r2SCAN+rVV10 gives the reaction O-H* + MoCl5 → O-MoCl4* + HCl at a full inhibitor layer of bis(dimethylamino)dimethylsilane (bound by SiMe2(NMe2)2 + H* → SiC4H12N* + C2H7N; 2.1 per nm²) on amorphous SiO₂ with 4.1 OH per 100 Å² of surface (1.45 nm² surface unit cell) (remark: one patch of a glass that a learned potential made; the slab has a lower form) a Bader charge of the reacting Mo atom at the transition state of 2.12 e and a Bader charge of the reacting Cl atom at the transition state of -0.51 e.

r2SCAN+rVV10 gives the reaction SiH3(NiPr2) → C6H16NSi* + H* (by C-H scission; SiH3(NiPr2) = (diisopropylamino)silane) on bare Mo(110) surface (1.12 nm² surface unit cell) a Bader charge of the reacting Mo atom at the transition state of 0.26 e, a Bader charge of the reacting C atom at the transition state of -0.24 e and a Bader charge of the reacting H atom at the transition state of -0.19 e.